Calculated properties

Formula & Case & Theory & Remark & Result \\
\hline
near-interfacial V_O in an amorphous La2O3/SiO2 bilayer, both layers amorphous & at a depth of 2.2 Å in amorphous La2O3 from interface 2, 4-fold coordinated by La & HSE & one site in one model; the glass itself may hold the carrier; a nearby site is lower; a lower state of another sort isn't counted; not converged with the cell's size; a lower structure may be missing; this method missed its lab check; includes rebonding & energy of the vertical +1 → +2 charge transition level measured from the valence band edge of amorphous La2O3 2.27 eV; E_relax after vertical transition (+1 → +2) 1.53 eV; configuration-coordinate difference ΔQ between the +2 and +1 charge states 14.8 amu^½ Å \\
near-interfacial V_O in an amorphous La2O3/HfO2 bilayer, both layers amorphous & interface 1, depth 0.5 Å into a-HfO2, CN(Hf) = 2, CN(La) = 2 & HSE & one site in one model; the glass itself may hold the carrier; this method missed its lab check & energy of the vertical -1 → -2 charge transition level measured from the valence band edge of amorphous La2O3 5.04 eV; E_relax after vertical transition (-1 → -2) 0.64 eV; energy of the vertical -2 → -1 charge transition level measured from the valence band edge of amorphous La2O3 3.68 eV; E_relax after vertical transition (-2 → -1) 0.73 eV; configuration-coordinate difference ΔQ between the -1 and -2 charge states 3.8 amu^½ Å \\